Computed values

the reaction Mo(CO)2* → Mo(CO)* + CO* on Mo(321) was studied in harmonic transition-state theory on RPBE//rev-vdW-DF2 (remark: the saddle has no imaginary mode on a rigid slab), where its log10 of the forward rate constant in s⁻¹ (200 °C) equals 6.2, its log10 of the forward rate constant in s⁻¹ (300 °C) equals 7.3, its log10 of the forward rate constant in s⁻¹ (400 °C) equals 8.1 and its log10 of the backward rate constant in s⁻¹ (300 °C, per site at unit coverages) equals 9.8.
Within harmonic transition-state theory on optB88-vdW//rev-vdW-DF2, the H-transfer step from adsorbed CHNH$_2$ to the Ru(10$\bar{1}$5) surface, CHNH$_2$* → CHNH* + H* (remark: the same calculation in rev-vdW-DF2 missed its lab check on barriers) is found to have a log10 of the forward rate constant in s⁻¹ (200 °C) of 6.2, a log10 of the forward rate constant in s⁻¹ (300 °C) of 7.4, a log10 of the forward rate constant in s⁻¹ (400 °C) of 8.2 and a log10 of the backward rate constant in s⁻¹ (300 °C, per site at unit coverages) of 0.8.